{"formula": "clean TiN(100)", "case": "reaction BuCN → C5H8N* + H* (by C-H scission, on the surface's metal atoms; BuCN = pentanenitrile), 1.16 nm² slab cell, gas phase at 10 Pa", "xc": "transition-state theory on rev-vdW-DF2//r2SCAN+rVV10", "remark": "this method missed its lab check on sticking probabilities", "activation energy for reaction out of the adsorbed state from the Arrhenius equation at 250 °C [eV]": 1.26, "log10 of the forward rate constant from the adsorbed state (s⁻¹) at 250 °C": 0.5, "log10(k_rev/s⁻¹) at 250 °C": 3.1, "decadic logarithm of the reaction probability per incident molecule at 250 °C": -9.1}
{"formula": "tetragonal P42/nmc ZrO2 with Ba substituting 3.12% of the cation sites and charge-compensating vacancies on 1.56% of the O sites", "case": "on a (001) polar-phase template at -2% epitaxial strain, in its own energetically favored orientation, one Zr31BaO63 quasirandom configuration", "xc": "r2SCAN+rVV10", "mean net Bader charge of Ba [e]": 1.53, "mean net Bader charge of Zr [e]": 2.69, "mean net Bader charge of O [e]": -1.35}
{"formula": "the aqueous cleavage of the Si-N bond of Si(OH)3-NH2 (a cluster model of silicon nitride) by F⁻", "case": "no further explicit waters, etchant at 1 mol/L, associative path", "xc": "ωB97M-V/C-PCM//B3LYP-D4", "remark": "this method missed its lab check; with so few waters the separated reactants lie too high, so the etchant seems too reactive; ωB97M-V's Si-N barriers are far below those from measured etch rates", "Gibbs free energy of activation ΔG‡ at 25 °C for the greatest climb from the reactants or any previously reached minimum [kJ/mol]": 72.1, "log10 of the per-bond transition state theory rate in s⁻¹ at 25 °C in 1 M etchant": 0.2}
{"formula": "amorphous InGaZnO4 of low density (5.24 g/cm³)", "case": "O atom (neighbours Ga at 1.86 Å (which has 4 O), Ga at 1.91 Å (4 O), In at 2.30 Å (5 O); 3.17 Å from the defect) at an O vacancy (charge +1; the missing O was bonded to 1 In and 2 Zn; nearest metals Zn at 2.1 Å, Zn at 2.2 Å, In at 2.2 Å, Zn at 3.5 Å and In at 5.0 Å)", "xc": "HSE06 on r2SCAN geometries", "remark": "a learned potential made the glass; this form is never the stable one in HSE06", "l = 0 component of the spin population in the atom's PAW augmentation sphere [electrons]": 0.006, "p-electron spin moment of the atom within its PAW sphere [electrons]": 0.032}